Computed values

Task: estimate the r²SCAN result for Pd at the fcc Cu Σ7 (321)[-111] symmetric tilt GB (solute swapped for a Cu atom 3.4 Å from the plane of the boundary, one per 0.96 nm² of boundary area) (remark: this method missed its lab check).
Answer: segregation energy relative to a substitutional site in bulk Cu (negative = favorable segregation) -0.06 eV